Calculated properties

Cu(P(CH3)3)Cp adsorbed on Cu(111) | rev-vdW-DF2 | ΔZPE of adsorption: -0.03 eV | net atoms-in-molecules (AIM) charge of the adsorbate: 0.09 e | adsorbate-induced work function change, one adsorbate per 1.41 nm²: -0.92 eV | maximum harmonic vibrational wavenumber of the adsorbate: 3129 1/cm
Mo (molybdenum) in Im-3m, brittle cleavage parallel to the (310) crystallographic plane, bulk interplanar distance at the cut d = 1.00 Å | DFT (r2SCAN) (remark: r2SCAN probably overstates the clean faces' magnetism) | rigid decohesion energy at an opening of 0.15 Å: 0.170 J/m² | rigid decohesion energy at an opening of 0.3 Å: 0.588 J/m² | rigid decohesion energy at an opening of 0.45 Å: 1.141 J/m² | rigid decohesion energy at an opening of 0.6 Å: 1.749 J/m² | rigid decohesion energy at an opening of 0.8 Å: 2.567 J/m² | rigid decohesion energy at an opening of 1.05 Å: 3.508 J/m²
Ir (iridium) in Fm-3m, Bi solute atom at an Ir lattice site, coherent TB on (111), | PBEsol on r2SCAN geometries (remark: not checked against measurements) | ΔE_seg (site adjacent to the fault plane, nearest position, negative = segregation favored): -0.117 eV
O-site F dopant in a-Ga2O3, O site originally coordinated by three Ga at 1.82, 1.87 and 2.16 Å, Fermi level at the CBM, relative to ½F2 and ½O2 | HSE06 (relaxed in HSE06) (remark: a learned potential made the glass; not checked against measurements; one site in one model) | defect formation energy E^f[X^q] for q = +1: 0.02 eV | defect formation energy E^f[X^q] for q = -1: -0.02 eV